When a surface Ta atom (bonded to 10 Ta, and to Cl of the adsorbate; 0.1 Å above the adsorbate-free surface's top heavy atom; one of 4 alike) beside reacted BCl3 (split into BCl (on Ta) and 2 × Cl (on Ta)) on adsorbate-free Ta (110) facet (0.81 nm⁻² coverage) is calculated with PBEsol ΔSCF on r2SCAN+rVV10 geometries (remark: its lab check passed, but had no case like this; other products may be lower), the Ta 4f7/2 core-level binding energy relative to EF (calibrated against one experimental peak) is 22.03 eV and the Ta 4f7/2 BE shift from the substrate signal is 0.47 eV. We ran r²SCAN on a B–vacancy defect pair (BSi–VSi) in 3C-CSi (space group F-43m) (lowest-energy structure taken separately for each charge) (remark: the spin is unsure; not checked against measurements) and found that its P_min (q = -1, EF at VBM), lowest principal value of the elastic dipole tensor Pij (P > 0 for expansion) is -6.1 eV, its intermediate principal component of the defect elastic dipole in charge state -1, Fermi energy at the valence-band maximum, positive for a defect that expands the host is -3.8 eV and its highest principal component of the elastic dipole tensor, P_max (charge state -1, Fermi level at the valence band maximum, positive for expansion of the host) is -3.6 eV. We ran PBEsol on HSE06 geometries on a N–Zn defect pair (NO–ZnIn) in bixbyite In2O3 (charge -1, spin 1/2, on the In site with 6 O at a mean 2.19 Å, about C1 symmetry, nucleus: Zn with 5 O at 2.01 to 2.22 Å, part of the defect, 2.63 Å from the atom with the most spin) (remark: the isotropic part lacks core polarization) and found that its ⁶⁷Zn isotropic hyperfine interaction A_iso is -12.2 MHz and its Zn-67 anisotropic HFCC A_dip (A∥ = A_iso + 2A_dip) is 2.60 MHz. When the gas-phase protolysis SiCl2(CH3)2 + HCl → SiCl3CH3 + CH4 is calculated with CCSD(T)//ωB97X-D3(BJ), the ΔH of reaction at 298 K is -83.8 kJ mol⁻¹. We ran optB88-vdW//rev-vdW-DF2 on the elementary step Ta(CH2)(CH3)(ad) → Ta(CH3)(ad) + CH2(ad) on ε-TaN(10-11) terminated by N atoms (remark: the same calculation in rev-vdW-DF2 missed its lab check) and found that its Ea from the adsorbed reactant is 0.61 eV. When Si on As's site next to interstitial Li in zinc-blende GaAs (space group F-43m) (charge 0, C3v symmetry) is calculated with r²SCAN, the Li-Si bond distance at the defect in the 64-site cell with one k-point is 2.475 angstrom, the average Si–Ga bond length (4 bonds of the defect Si, 64-site supercell, single k-point) is 2.402 angstrom and the total spin magnetic moment is 0 Bohr magnetons. When a Mg–H defect pair (Mg_C–H_i) in diamond (C) (charge 0, spin 1/2, about Cs symmetry, nucleus: C with 4 C at 1.50 to 1.55 Å, 2.33 Å from the atom with the most spin, mean of 2 alike) is calculated with PBEsol on HSE06 geometries, the A_iso(¹³C) is 11.9 MHz, the dipolar ¹³C hyperfine coupling constant T (A∥ = a_iso + 2T) is 2.59 MHz and the Voronoi spin population of the atom is 0.019 electrons. When a surface Al atom (bonded to H and 9 Al; level with the adsorbate-free surface's top heavy atom; one of 2 alike) beside the adsorbed product of the step H2 → H* + H* (H2 dissociates at a bond to H) on adsorbate-free Al (111) facet (0.91 nm⁻² coverage) is calculated with RPBE ΔSCF on r2SCAN+rVV10 geometries (remark: its lab check passed, but had no case like this; the product may have lower forms), the Al 2p3/2 core-level binding energy relative to EF (calibrated against one experimental peak) is 72.78 eV and the Al 2p3/2 BE shift from the substrate signal is 0.14 eV. When a Ga atom (bonded to 5 O; 2.47 Å from the defect) at interstitial H (charge -1; as a hydroxyl; nearest metals Ga at 2.4 Å, Ga at 2.5 Å, Ga at 2.5 Å, Ga at 2.7 Å and Ga at 2.8 Å) in non-crystalline In-Ga oxide of metal composition In:Ga = 1:5 is calculated with r²SCAN (remark: such values missed their lab check; a learned potential made the glass; metals trap two of the electrons, and in HSE06 such forms are almost never as stable as charge +1), the ⁷¹Ga quadrupolar coupling constant C_Q is 10.2 MHz and the electric field gradient asymmetry parameter is 0.36. We ran B3LYP-D4/C-PCM on the first transition state in the aqueous cleavage of the Si-O bond of SiF3-OSn(OH)3 (a cluster model of a silicate of Sn) by H3PO4 (3 further explicit waters, etchant at 1 mol/L, associative path; at this point: Si-O forms) and found that its Si–O(leaving group) distance is 1.572 angstrom, its magnitude of the unstable-mode frequency is 65 cm^-1, its r(Si–O, forming) is 2.454 angstrom and its entering group–reaction centre–leaving group angle is 84 degrees. When a N–Sr defect pair (NO–SrHf) in HfO4Zr (space group Pc) (-1 charge state, polar o-phase, Hf and Zr ordered on alternate (001) planes, O site with O–Hf = 2.12–2.24 Å (×2) and O–Zr = 2.15–2.26 Å (×2)) is calculated with r²SCAN (remark: such values missed their lab check), the initial-state O 1s core-level shift (CLS, binding-energy scale) from pristine bulk for one atom in the shell 3.0 Å from the defect center, higher in value of the shell's 2 site classes is -0.21 eV, the O 1s binding energy shift from the defect-free crystal in the initial-state approximation, for one atom 3.2 Å from the defect centre (lower value of 2 site types at this distance) is -0.66 eV, the initial-state O 1s core-level shift (CLS, binding-energy scale) from pristine bulk for one atom in the shell 3.2 Å from the defect center, higher in value of the shell's 2 site classes is -0.29 eV, the initial-state O 1s core-level binding energy shift relative to the pristine crystal for an atom 3.3 Å from the defect center is -0.13 eV and the initial-state O 1s core-level binding energy shift relative to the pristine crystal for an atom 3.7 Å from the defect center is -0.49 eV. We ran r2SCAN on HSE06 geometries on an O–O defect pair (O_i–O_i) in hexagonal La2O3 (charge -1, spin 1/2, about C1 symmetry, nucleus: La with 7 O at 2.32 to 2.78 Å, 4.81 Å from the atom with the most spin) (remark: this charge is never the stable one) and found that its Voronoi spin population of the atom is 0.008 electrons. When O vacancy decorated with 2 H atoms near the amorphous La2O3/amorphous SiO2 interface (distance from interface 1 into the amorphous La2O3: 0.5 Å) is calculated with HSE (remark: one site in one model; a nearby site is lower; a lower state of another sort isn't counted; includes a wider rearrangement of the stack; a lower structure may be missing; the passivant doesn't stay bonded at the defect; an unsure charge correction; not checked against measurements), the energy required to remove 2 H as free atoms, with EF at the VBM of amorphous La2O3 is 10.95 eV and the total binding energy with respect to 2 isolated H atoms (positive = stable), Fermi level at the middle of the a-La2O3 band gap is 6.23 eV. When the band of the bend of OH bonded to two Hf (the highest in wavenumber of 4 such; one mode per cell) at the reacting site before the step O-H* + O-MoO2Cl* → (O)2MoO2* + HCl (earlier: MoO2Cl2 binds at O-H and loses Cl as HCl) on hydroxylated monoclinic HfO2(-111), with 2.3 terminal OH and 2.3 bridging OH per nm² (1.3 nm² cell) is calculated with rev-vdW-DF2 (remark: such values missed their lab check in r2SCAN+rVV10; other bonds also changed, which the equation doesn't show), the wave number (harmonic) is 1036 cm^-1. When the reactant complex of the gas-phase protolysis Co(acac)2 + (CH3)2NNH2 → Co(CH3N(CH3)NH)(acac) + Hacac (quartet; Hacac: acetylacetone (enol), acac: acetylacetonate) is calculated with ωB97M-V//ωB97X-D3(BJ) (remark: not checked against measurements), the H_rel (298 K, separated reactants as zero) is -61.0 kJ mol⁻¹. We ran r2SCAN+rVV10 on Na-B co-doped h-BN-like ZnO (4.17% Na, 4.17% B of cation sites), constrained to be planar (fully relaxed, single Zn44Na2B2O48 SQS) and found that its mean Bader net atomic charge on zinc is 1.31 e, its mean Bader net atomic charge on sodium is 0.85 e, its mean Bader net atomic charge on boron is 2.41 e and its mean Bader net atomic charge on oxygen is -1.33 e.